Computed values

Q: What does PBEsol give for the band of the O-H stretch of OH bonded to Hf (the 3rd highest in wavenumber of 3 such; one mode per cell) at the reacting site after the step O-Hf(C5H5)(OH)2* + H2O → O-Hf(OH)3* + CpH (earlier: HfCp(NMe2)3 binds at O-H and loses NMe2 as HNMe2, then H2O replaces the grafted group's NMe2 with OH, releasing HNMe2 (twice)) on OH-terminated α-cristobalite SiO<sub>2</sub>(101) with 4.9 single Si-OH groups per nm² (lateral cell size 1.6 nm²) (remark: not checked against measurements; the product may have lower forms; rough, from few k-points)?
A: The infrared intensity (per cell, summed over both in-plane directions) is 82 km/mol.

Q: What does HISS give for a Si dangling bond (backed by two Si and one Ge) with N in place of the Si near the interface of SiO2 on Si0.5Ge0.5(001) strained to Si (0.8 Å from interface 2 on the Si<sub>0.5</sub>Ge<sub>0.5</sub> side) (remark: one site in one model; one charge is only metastable; the same calculation in HSE06 missed its lab check)?
A: The transition level above valence band of Si0.5Ge0.5 (0/-1) is 1.20 eV and the transition level above valence band of Si0.5Ge0.5 (-1/-2) is 1.15 eV.

Task: estimate the ωB97M-V/SMD//B3LYP-D4 result for aqueous H<sub>2</sub>O<sub>2</sub> with HCl oxidizing the Ge-Ge bond of the germanium model cluster GeH<sub>2</sub>(OH)-GeH<sub>3</sub> (3 more explicit waters, c(etchant) = 1 mol/L, etchant preassembled, oxidation in multiple steps) (remark: this method missed its lab check; probably too high, as this functional overestimates saddles with a long O-O bond).
Answer: Gibbs energy of the third transition state relative to the separated reactants (2 Ge-O bonds form, Ge-Ge breaks and O-O breaks, 25 °C) 109.3 kJ/mol

Q: What does HSE06 give for an In vacancy defect neighboring a P antisite on the In site in ZB indium(III) phosphide (charge 0, spin 1/2, about Cs symmetry, nucleus: P with 4 In at 2.56 to 2.57 Å, 4.06 Å from the atom with the most spin) (remark: a lower, rearranged state exists)?
A: The net spin on the atom (in its Voronoi cell) is 0.038 electrons, the net s spin on the atom (in its PAW sphere) is 0.002 electrons and the net p spin on the atom (in its PAW sphere) is 0.022 electrons.

Task: estimate the LAK on r2SCAN geometries result for a Zn atom (bonded to 4 O; 2.73 Å from the defect) at interstitial H (charge -1; as H on metal; nearest metals Ga at 1.6 Å, In at 1.9 Å, Zn at 2.7 Å, Zn at 3.0 Å and Ga at 3.2 Å) in amorphous In-Ga-Zn-O (In:Ga:Zn = 2:1:3) (remark: such values missed their lab check; a learned potential made the glass; usually not the lowest form at this charge).
Answer: quadrupole coupling C_Q of ⁶⁷Zn -11.6 MHz

Q: What does ωB97M-V/C-PCM//B3LYP-D4 give for H<sub>3</sub>O⁺-mediated Ge–O bond hydrolysis in Ge(OH)<sub>3</sub>–OGe(OH)<sub>3</sub> (GeO<sub>2</sub> cluster model) in aqueous solution (6 extra explicit H2O, [etchant] = 1 M, associative pathway) (remark: this method missed its lab check; probably too high, as the hydronium must stay beside the bond)?
A: The Gibbs energy of the third intermediate relative to the separated reactants (adduct, 25 °C) is 51.1 kJ/mol, the Gibbs energy of the fourth transition state relative to the separated reactants (Ge-O breaks, 25 °C) is 46.4 kJ/mol and the Gibbs energy of the product complex relative to the separated reactants (25 °C) is 27.0 kJ/mol.

Q: What does r2SCAN give for a Ga atom (neighbours O at 1.86, 1.88, 1.89, 2.01 and 2.04 Å; nearest metal Ga at 2.84 Å; 4.55 Å from the defect) at an O vacancy (charge +1; the missing O was bonded to 1 Ga and 2 Zn; nearest metals Ga at 1.6 Å, Zn at 1.9 Å, Zn at 2.1 Å, Ga at 2.9 Å and Zn at 3.4 Å) in a-Ga-Zn-O (cation ratio Ga:Zn = 1:2) (remark: a learned potential made the glass; this form is never the stable one in HSE06)?
A: The net s spin on the atom (in its PAW sphere) is 0.004 electrons, the net p spin on the atom (in its PAW sphere) is 0.005 electrons and the net d spin on the atom (in its PAW sphere) is 0.001 electrons.

Q: What does HSE06 give for Ni on the B site in boron nitride (F-43m) (spin-3/2 center with charge 0 and near-T<sub>d</sub> symmetry)?
A: The net spin on all the B atoms is 0.05 electrons, the net spin on all the N atoms is 1.12 electrons and the net spin on all the Ni atoms is 1.83 electrons.

Q: What does B3LYP-D4/C-PCM with no outer waters give for aqueous [Sr(C3H2O4)(OH)(H2O)5]⁻ (roughly dodecahedral, singlet, ligand bound by 2 carboxyl O; ligand, in any protonation state: malonate)?
A: The O-H bond length of the most positive H is 0.968 Å, the zero-point energy is 489.8 kJ/mol and the coordination number of Sr is 8.

Task: estimate the one-shot HSE06 on r2SCAN+rVV10 orbitals and geometries result for a free-standing (011) slab of polar orthorhombic (Pca21) ZrO<sub>2</sub> with 8 cation layers (polar axis: c, surface substitution: one O by 2 F, substitutions per face: 3, cell area: 38 Å²) (remark: not checked against measurements; includes the effect of the field from its faces' net charge; the bare film is only metastable).
Answer: energy change from the bare film (per O replaced by 2 F, taking up HF and giving off H2O, negative if favorable) -1.877 eV

Task: estimate the rev-vdW-DF2 result for adsorbed CHC on Rh(111) with preadsorbed C at 4.0 atoms/nm² (simulation cell of 1.01 nm² in the surface plane) (remark: this method missed its lab check on clean surfaces).
Answer: formation energy (against CH4(g) and H2(g)) 2.96 eV and change in adsorption energy from the clean surface (positive if weaker) 0.52 eV

Task: estimate the RPBE on rescaled rev-vdW-DF2 geometries result for F diffusing outward at the Mo(100) surface (F overlayer of areal density 10.1 nm⁻² (8 atoms per cell), most weakly held atom rising from its optimal site 2.15 to 4.3 Å beneath the surface to its optimal site no more than 2.15 Å beneath it, remainder left adsorbed) (remark: not checked against measurements; not the effective barrier, as the route passes a lower minimum that would trap the atom).
Answer: energy of the saddle point relative to the starting site (without zero-point energy) 0.03 eV

Q: What does r2SCAN molecular dynamics give for the F primary knock-on atom (PKA) in aluminium fluoride (176-atom α-AlF<sub>3</sub> supercell at 0 K, knock-on atom bonded to 2 Al, direction [-0.74 -0.26 1 0.58], angle to nearest bond 97°, miss distance 0.1 Å at the F atom 2.9 Å ahead) (remark: not checked against measurements)?
A: The energy stored in the relaxed damage (after a recoil of 24.8 eV) is 5.54 eV.

Q: What does RPBE//rev-vdW-DF2 give for the reaction Ni(iPr-dad)2* → Ni(iPr-dad)* + iPr-dad* on Ni/Si-terminated NiSi(111) precovered with 1.3 N(CH3)2 per nm² (1.54 nm² cell, iPr-dad: 1,4-diisopropyl-1,4-diazabutadiene) (remark: the barrier may be too high, as the path starts above the reactants' lowest state; any barrier to entering the layer is left out; DFT didn't follow the whole path)?
A: The energy of the transition state relative to the gas-phase reactant is 2.26 eV.

Task: estimate the HSE06 on r2SCAN geometries result for the recoil ejection of Al(OH2) from the surface of AlN(0001) with a 75:25 OH/H<sub>2</sub>O termination of the top Al atoms (entire Al(OH<sub>2</sub>) fragment knocked perpendicularly away from the surface, initially held by 3 Al–N bonds with its Al atom 2.36 Å lower than the highest atom, lateral cell area 1.00 nm², 0 K) (remark: not checked against measurements).
Answer: frozen-atom removal energy (to take neutral Al(OH2) far away with every atom frozen) 14.86 eV

Task: estimate the HSE06 result for Ca on Al's site in alpha-Al2O3 (R-3c) (charge +2, spin 3/2, about C3 symmetry, nucleus: Al with 6 O at 1.85 to 1.97 Å, 1.88 Å from the atom with the most spin, mean of 3 alike) (remark: the ground state is unsure; the isotropic part lacks core polarization).
Answer: principal ²⁷Al hyperfine value (smallest in size) -3.24 MHz, principal ²⁷Al hyperfine value (middle in size) -3.90 MHz and principal ²⁷Al hyperfine value (largest in size) -4.17 MHz

Task: estimate the HSE06 ΔSCF on r2SCAN geometries result for a Ga atom (neighbours O at 1.85, 1.86, 1.90 and 1.92 Å; nearest metal Ga at 2.87 Å; 1.82 Å from the defect) at an O vacancy (charge +2; the missing O was bonded to 2 Ga and 1 Zn; nearest metals Ga at 1.8 Å, Zn at 2.3 Å, Ga at 2.4 Å, Ga at 3.1 Å and Ga at 3.1 Å) in amorphous Ga-Zn oxide (Ga:Zn = 2:1) (remark: not checked against measurements; a learned potential made the glass; without the cell's charged background, about 0.2 eV higher per unit of positive charge).
Answer: core-level Ga 2p binding-energy shift (relative to its element's mean in the defect-free film) 0.93 eV

Q: What does RPBE + defect scattering theory give for a Ni vacancy defect neighboring interstitial C in dinickel silicide (Pnma) (4c-site Ni vacancy, first neighbor Si at 2.32 Å) (remark: not checked against measurements)?
A: The residual resistivity in the dilute limit (averaged over directions) is 24.9 μΩ cm per at.%.

Q: What does PBEsol give for amorphous Ti48Si12N40 (melt-quenched) (remark: a learned potential made the glass)?
A: The shortest distance from Si to the nearest Si is 2.30 Å, the shortest distance from Si to the nearest N is 1.72 Å, the shortest distance from Si to the nearest Ti is 2.42 Å, the shortest distance from N to the nearest N is 2.43 Å, the shortest distance from N to the nearest Ti is 1.87 Å and the shortest distance from Ti to the nearest Ti is 2.52 Å.

Task: estimate the r2SCAN molecular dynamics result for one impact of a neutral 25 eV Ar atom on Si(111), with one CH3 on each top Si atom (incident along the normal, aimed at a point 0.1 Å from the highest Si atom, on a line that passes 0.96 Å from H 2.3 Å above the top and 0.99 Å from H 2.3 Å above the top, slab at 0 K, depths below the host's highest atom, negative above it) (remark: one trajectory, not a mean).
Answer: distance from the projectile to its nearest atom (at 112.8 fs) 2.51 Å, distance from the projectile to its nearest atom (at 153.6 fs) 2.90 Å, distance from the projectile to its nearest atom (at 194.1 fs) 3.00 Å, distance from the projectile to its nearest atom (at 234.5 fs) 3.18 Å and distance from the projectile to its nearest atom (at 275.1 fs) 3.35 Å

Q: What does r2SCAN+rVV10 give for Au on the Sb site in rhombohedral antimony(III) telluride?
A: The distance from the Au atom to its nearest neighbour, Te (charge -2) is 2.64 Å and the displacement of the Au atom from the lattice site (charge -2) is 1.24 Å.

Q: What does r2SCAN on r2SCAN+rVV10 geometries give for reacted O3 (split into O2 (on Si) and H2NO (with NH2 from the slab, with no bond to the surface)) on amorphous Si<sub>2</sub>N<sub>2</sub>O with surface densities of 1.7 NH<sub>2</sub>, 3.4 OH and 3.4 NH per nm² (surface coverage 0.85 nm⁻²) (remark: one small patch, and a learned potential made the glass; the surface is metastable, as it has a lower form; other products may be lower)?
A: The shift of the vacuum level by the adsorbate (relative to the adsorbate-free surface) is 0.34 eV.

Task: estimate the r2SCAN result for Si on the Zn site neighboring N on the O site in wurtzite zinc(II) oxide (P6<sub>3</sub>mc) (charge +1, Cs symmetry, local vibrational mode: the 10th highest of 10, in a phonon gap).
Answer: share of the mode's kinetic energy (on a Zn 1.98 Å from the defect's N) 0.07 and share of the mode's kinetic energy (on the defect's N) 0.06

Task: estimate the HSE06 on r2SCAN geometries result for an O atom (bonded to 2 Ga and 1 Zn; 2.65 Å from the defect) at an O vacancy (charge 0; the missing O was bonded to 2 Ga and 1 Zn; nearest metals Ga at 1.5 Å, Ga at 1.6 Å, Zn at 2.7 Å, Ga at 3.0 Å and Ga at 3.5 Å) in amorphous In-Ga-Zn-O (In:Ga:Zn = 1:4:1) (remark: such values missed their lab check; a learned potential made the glass).
Answer: quadrupole coupling C_Q of ¹⁷O 5.88 MHz